Computed values

HSE06 gives MgB2SeS3 (Cm) (remark: doubtful: it includes the strain energy of another functional's geometry) a mixing energy relative to MgB2S4 and MgB2Se4 in the I4/m structure of 3.152 meV/atom.